{"formula": "Ga2SeS", "sg": "P63mc", "case": "P dopant on a S site (PS), under -1.5% of biaxial strain in the (0001) plane, 1 in 8", "xc": "PW91", "remark": "doubtful: it includes the strain energy of another functional's geometry", "substitution energy E_sub [eV]": 1.88}
{"formula": "Sn3Ge5", "sg": "P3m1", "case": "In substituting for Sn (site 1 of 3), 1 in 12", "xc": "PET-OMAD-S+D3(BJ) (machine-learned potential)", "substitution energy E_sub [eV]": 0.45}
{"formula": "cubic Laves phase MgCu2", "case": "Ni dopant on a Cu site (NiCu), 1 in 16", "xc": "SevenNet-l3i5 (machine-learned potential)", "substitution energy E_sub [eV]": -0.20}
{"formula": "WSi2", "sg": "Immm", "case": "Zn dopant on a Si site (ZnSi), under -0.5% of biaxial strain in the (100) plane, 1 in 18", "xc": "PBE", "remark": "doubtful: it includes the strain energy of another functional's geometry", "substitution energy E_sub [eV]": 0.86}
{"formula": "Sn2SiGe3", "sg": "P3m1", "case": "Al dopant on a Sn site (AlSn) (site 2 of 2), 1 in 8", "xc": "PBE", "substitution energy E_sub [eV]": -0.01}
{"formula": "Sc6CdIn", "sg": "P-6m2", "case": "Hg dopant on an In site (HgIn), 1 in 6", "xc": "r2SCAN", "substitution energy E_sub [eV]": 0.38}
{"formula": "W2MoSi6", "sg": "Fmmm", "case": "Nb dopant on a W site (NbW), 1 in 6", "xc": "PET-OMat-S (machine-learned potential)", "substitution energy E_sub [eV]": -0.40}
{"formula": "InGa3Te2Se2", "sg": "P3m1", "case": "Hg dopant on a Ga site (HgGa) (site 2 of 3), 1 in 12", "xc": "PBE+D3(BJ)", "substitution energy E_sub [eV]": 0.77}
{"formula": "Al3Ta3N8", "sg": "R-3m", "case": "C dopant on a N site (CN) (next to 3 Al and 1 Ta), 1 in 16", "xc": "PBE", "substitution energy E_sub [eV]": 3.91}
{"formula": "GaAl5N6", "sg": "P3m1", "case": "Se dopant on a N site (SeN) (site 5 of 6), 1 in 24", "xc": "PBEsol", "remark": "doubtful", "substitution energy E_sub [eV]": 4.36}
{"formula": "Sb4Se3Te3", "case": "S dopant on a Te site (STe) (site 3 of 3) in a sheet, 1 in 6", "xc": "TPSS", "remark": "doubtful: it includes the strain energy of another functional's geometry", "substitution energy E_sub [eV]": -0.07}
{"formula": "Pt2Al3", "sg": "P-3m1", "case": "Cd dopant on an Al site (CdAl) (11-fold site), under -0.8% of biaxial strain in the (0001) plane, 1 in 27", "xc": "r2SCAN", "remark": "doubtful: it includes the strain energy of another functional's geometry", "substitution energy E_sub [eV]": 1.49}
{"formula": "TiSn3S8", "sg": "R-3m", "case": "Te dopant on a S site (TeS) (next to 2 Sn and 1 Ti), 1 in 16", "xc": "PBEsol", "substitution energy E_sub [eV]": 0.70}
{"formula": "Pt3Zn3Al2", "sg": "Pm", "case": "Pb substituting for Al (12-fold site), 1 in 8", "xc": "LDA", "remark": "doubtful: it includes the strain energy of another functional's geometry", "substitution energy E_sub [eV]": 2.93}
{"formula": "SrPtAs", "sg": "P63/mmc", "case": "Ga dopant on an As site (GaAs), 1 in 8", "xc": "AM05", "remark": "doubtful: it includes the strain energy of another functional's geometry", "substitution energy E_sub [eV]": 0.86}
{"formula": "Ge3Si5", "sg": "P3m1", "case": "Sb dopant on a Si site (SbSi) (site 1 of 5), under -3% of biaxial strain in the (0001) plane, 1 in 20", "xc": "SevenNet-l3i5 (machine-learned potential)", "substitution energy E_sub [eV]": 0.91}